Computed values

gaseous Co(CO)2(NO)(NH3), name: amminedicarbonyl(nitrosyl)cobalt / binary-encounter-Bethe (BEB) theory on G0W0 levels//ωB97X-D3(BJ) (remark: not checked against measurements; spin-contaminated) / peak value of the total electron ionisation cross-section Q_ion: 17.1 Å² / electron energy at which the ionization cross section peaks: 96 eV